With r²SCAN, we obtain for Ni3Ag6InSb (space group Cm) a density of states N(E) averaged over approximately E_F ± 0.4 eV of 0.472 states/eV per atom.